First-principles data

Ga3PAsSb (Cm) by PET-MAD-S 1.6 (machine-learned potential) -> incompressibility 62 GPa
trigonal TiSeS (P-3m1), 4 + 4 superlattice by rev-vdW-DF2 -> average volume per atom 20.2 A^3/atom
BiSbTe3, 2D form, two layers, turned 180°, Te over a deeper Te by DFT (r2SCAN) (remark: doubtful) -> CBM depth below vacuum 4.21 eV
InTe, 2D form, two layers, parallel, Te over a hollow by PET-MAD-S 1.6+D3(BJ) (machine-learned potential) -> bilayer E_bind per unit area 0.288 J m-2
Ru (Fm-3m) by DFT (PBE) -> crystal density 12.14 g/cc, mean NN distance 2.694 Å, unit-cell parameter a 3.810 Å, average bond length from Ru to its 12 closest atoms 2.694 Å; vs lab value: Ru (hcp, P63/mmc): density 12.4 g/cm³ (298 K)
InS, sheet, two layers, parallel, S over In by r2SCAN+D3(BJ) -> VBM depth below vacuum 6.36 eV
BaPbHfSnO6 (P4mm), 1 + 1 superlattice by DFT (r2SCAN) -> me* 0.43 m_e
MnFe3Ni3Co (Pmm2), 2 + 2 superlattice by DFT (PBEsol) -> E_f 0.08 eV/atom
orthorhombic WRuIr2 (Pmm2) by PET-MAD-S 1.6 (machine-learned potential) -> average volume per atom 14.4 A^3/atom
rhombohedral ordered NiSe0.5S0.5 (R3m), 2 + 2 superlattice by DFT (r2SCAN) -> E_f -0.40 eV/atom
rhombohedral ordered Hg0.5Zn0.5Se0.5S0.5 (R3m), 1 + 1 superlattice by PBEsol+D3 -> average volume per atom 23.6 A^3/atom
ZnCdTe2 (P3m1), 3 + 3 superlattice by Stillinger-Weber (force field) -> average volume per atom 31.0 A^3/atom
VS2, 2D form, two layers, turned 180°, S over a hollow by DFT (PBEsol) -> net spin moment 0.19 μB per atom
Al2Ga2P2AsSb (C2), 1 + 1 superlattice by DFT (PBEsol) -> directionally averaged hole effective mass (harmonic mean) 0.222 m_e
trigonal HfMoCN (P-3m1), 4 + 4 superlattice by DFT (PBE) -> crystal density 10.84 g/cc, mean NN distance 2.244 Å, unit-cell parameter a 3.060 Å, cell parameter along the c axis 22.72 Å, average bond length from N to its 6 closest atoms 2.268 Å, average bond length from C to its 6 closest atoms 2.266 Å
SnSSe, 2D form, two layers, turned 180°, Se over Se by PBE+D3(BJ) -> calculated Eg 0.82 eV
triclinic LaLuTa2O8 (P-1), 2 + 2 superlattice by DFT (PBE) -> average bond length from La to its 8 closest atoms 2.488 Å
ordered In0.5Ga0.5Se, 2D form by hybrid DFT (HSE06) (remark: doubtful) -> VBM depth below vacuum 6.56 eV
orthorhombic ordered CdS0.25Se0.5Te0.25 (Pmmm) by DFT-LDA -> E_f -0.42 eV/atom
monoclinic PtNiGeSi (Pm) by DFT (PBEsol) -> average volume per atom 14.0 A^3/atom
rhombohedral YAlO3 (R-3c) by BLYP -> me* 1.17 m_e
orthorhombic W6ReMo (Pmmm), 2 + 2 superlattice by MACE-MPA-0 (machine-learned potential) -> incompressibility 307 GPa
tetragonal Ti2CuRuNi2Al2 (P4mm), 2 + 2 superlattice by DFT-LDA -> net spin moment 0.00 μB per atom
cubic ordered Nb3Al0.5Ga0.5 (Pm-3), 1 + 1 superlattice by DFT (PBE) -> density of states within about 0.4 eV of the Fermi energy 1.233 states/eV per atom
MoSeTe, sheet, two layers, turned 180°, Se over Te by DFT-LDA (remark: doubtful) -> CBM depth below vacuum 3.65 eV
monoclinic ordered GeS0.5Se0.5 (Cm) by DFT (PBEsol) -> E_f -0.28 eV/atom
ordered PtS0.5Te0.5, 2D form, two layers, turned 180°, S over Pt by PBE+D3(BJ) -> unit-cell parameter a 3.748 Å, mean NN distance 2.465 Å, vertical distance between the top and bottom atoms 10.53 Å, centre-to-centre interlayer spacing 6.594 Å
hexagonal Ta2VN3 (P-6) by DFT-LDA (remark: doubtful) -> density of states within about 0.4 eV of the Fermi energy 0.210 states/eV per atom
rhombohedral ordered Hg0.5Zn0.5Te0.25S0.25Se0.5 (R3m), 2 + 2 superlattice by SevenNet-l3i5 (machine-learned potential) -> average volume per atom 27.6 A^3/atom
TaTiNb2C2 (P3m1), 2 + 2 superlattice by PET-OMat-S (machine-learned potential) -> average volume per atom 13.9 A^3/atom
GeSb2Se4, 2D form, two layers, turned 180°, Se over a deeper Se by rSCAN (remark: doubtful) -> workfunction 5.83 eV
hexagonal ordered W0.5Mo0.5Ni3 (P-6m2) by MACE-MPA-0 (machine-learned potential) -> incompressibility 210 GPa